Compound & Space group & System & Method & Result \\
\hline
rock-salt indium(III) arsenide & Fm$\bar{3}$m, no. 225 & -1.5% axial strain in the [110] direction & r²SCAN+D3(BJ) & density of states within about 0.2 eV of the Fermi level 0.519 states/eV per atom; mean Fermi velocity 8.037 10⁵ m/s; energy relative to the unstrained cell 1.608 meV/atom; uniaxial stress, positive in tension -1.435 GPa \\
PdCu4Sb & F-43m & - & r²SCAN-L & density of states within about 0.2 eV of the Fermi level 0.411 states/eV per atom \\
CrB-type scandium monosilicide & - & uniaxially strained by -3% along [010], zero transverse strain & WC & density of states within about 0.2 eV of the Fermi level 0.528 states/eV per atom; mean Fermi velocity 4.238 10⁵ m/s \\
AuIn & P21/m & - & HSE06 hybrid DFT & density of states within about 0.2 eV of the Fermi level 0.252 states/eV per atom; mean Fermi velocity 12.42 10⁵ m/s \\
Ag$_2$Rh$_3$Zn & P4/mmm, no. 123 & - & r2SCAN meta-GGA & density of states within about 0.2 eV of the Fermi level 1.106 states/eV per atom; spin polarisation near the Fermi level -51.07 %; largest spin moment on one atom 0.983 μB \\
ZrIn6 & Fm-3m & - & rSCAN & density of states within about 0.2 eV of the Fermi level 0.501 states/eV per atom \\
Ga3NPSb & P3m1 & +2.25% shear strain between [0001] and [11-20] & rVV10 & density of states within about 0.2 eV of the Fermi level 0.169 states/eV per atom \\
L12 Ir$_3$Ti & - & biaxial ε$_∥$ = +2%, (111) plane & WC & density of states within about 0.2 eV of the Fermi level 0.729 states/eV per atom; mean Fermi velocity 4.598 10⁵ m/s \\